Simulation summary

## α-cristobalite SiO2(101) with 4.9 single silanols per nm², band of the bend of OH bonded to Si (mixed with the Si-O stretch of OH bonded to Si; motion of the slab's own bonds; 2 modes per cell) at the reacting site before the step O-H* + SiMe3(NMe2) → O-SiMe3* + HNMe2, 1.6 nm² cell
HSE06-D3(BJ) results
remark: such values missed their lab check in r2SCAN+rVV10
intensity-weighted mean harmonic frequency: 986 cm-1

## HfZrO4 in Pc, C on O's site next to Sc on Hf's site, polar orthorhombic phase, Hf and Zr in alternate (001) planes, charge -1, at a 3-fold site of O, C1 symmetry, local vibrational mode: the only one, mainly a stretch of O-C
RPBE at r²SCAN's lattice results
remark: its lab check passed, but had no case like this; may lie within the host's longitudinal optical band
harmonic wavenumber ν̃: 807 cm-1

## amorphous InGaZnO4 surface with 6.9 OH groups per nm², band of the bend of OH bonded to Ga (one mode per cell) at the reacting site before the step O-SnMe3* + H2O → O-SnMe2(OH)* + CH4 (earlier: SnMe4 binds at O-H and loses Me as CH4), slab model with a cell area of 1.2 nm²
PBEsol results
remark: such values missed their lab check in r2SCAN+rVV10; one small patch, and a learned potential made the glass
band position (harmonic approximation): 804 cm-1

## ZrSiO4 in I41/amd, P on Si's site next to a vacancy of Si, charge 0, Cs symmetry, local vibrational mode: the 2nd highest of 2
r2SCAN results
remark: its lab check passed, but had no case like this; may lie within the host's longitudinal optical band
harmonic wavenumber ν̃: 1120 cm-1

## bare Ru(0001), band of the antisymmetric N-C stretch of CH3 bonded to N (the highest in wavenumber of 3 such; one mode per cell) at the reacting site after the step Ti(NMe2)4 → Ti(NMe2)3* + NMe2*, 1.0 nm² cell
PBEsol results
remark: such values missed their lab check in r2SCAN+rVV10; the product may have lower forms
band position (harmonic approximation): 1169 cm-1

## Si(001)-2×1 with adsorbed H on all spectator sites, band of the antisymmetric C-H stretch of CH3 bonded to Si (2 modes per cell) at the reacting site after the step SiH3CH3(g) → SiH3* + CH3* (at the two atoms of one dimer (bare Si and bare Si)), slab model with a cell area of 2.4 nm²
r²SCAN+rVV10 results
remark: the product may have lower forms
intensity-weighted mean harmonic frequency: 3112 cm-1
Morse estimate of the anharmonic vibrational wave number: 2983 cm-1
harmonic wavenumber after deuteration (H → D): 2302 cm-1

## C-type O3Y2, Ca_Y-Si_Y complex, charge +1, C1 symmetry, local vibrational mode: the 3rd highest of 4, mainly a stretch of O-Si
HSE06 at r²SCAN's lattice results
remark: its lab check passed, but had no case like this
harmonic wavenumber ν̃: 770 cm-1

## 4H-SiC in P63mc, vanadium (V, which isn't a vacancy) on Si's site next to interstitial H, 4H polytype, charge -1, nearly C3v symmetry, local vibrational mode: the highest of 3, mainly a stretch of V-H
HSE06 at r²SCAN's lattice results
harmonic wavenumber ν̃: 1808 cm-1

## 2H-AlN, C_Al center, charge +2, Cs symmetry, local vibrational mode: the 2nd highest of 3
r2SCAN results
harmonic wavenumber ν̃: 1089 cm-1
harmonic frequency with ¹³C substituted for ¹²C at the defect C atom: 1060 cm-1

## surface-hydroxylated α-Al2O3(0001) with bridge-bonded OH at an areal density of 15.3 nm⁻², band of the O-H stretch of hydrogen-bonded OH bonded to two Al (one mode per cell) at the reacting site before the step O-H* + O-SiMe2(NMe2)* → (O)2SiMe2* + HNMe2 (earlier: SiMe2(NMe2)2 binds at O-H and loses NMe2 as HNMe2), slab model with a cell area of 1.4 nm²
rev-vdW-DF2 results
remark: such values missed their lab check in r2SCAN+rVV10
band position (harmonic approximation): 3024 cm-1

## m-HfO2, Mg_Hf-S_O complex, charge +4, at a 3-fold site of O, C1 symmetry, local vibrational mode: the highest of 2
HSE06 at r²SCAN's lattice results
remark: its lab check passed, but had no case like this
harmonic wavenumber ν̃: 1055 cm-1

## H2S-covered zinc-blende ZnS(110) (one molecule per topmost Zn, degree of dissociation into SH and H equal to 1/3), band of the less bonded S-H stretch of hydrogen-bonded SH2 bonded to Zn (the lower in wavenumber of 2 such; one mode per cell) at the reacting site after the step S-H* + SiMe3(NMe2) → S-SiMe3* + HNMe2, slab model with a cell area of 1.2 nm²
PBEsol results
remark: the product may have lower forms
band position (harmonic approximation): 2285 cm-1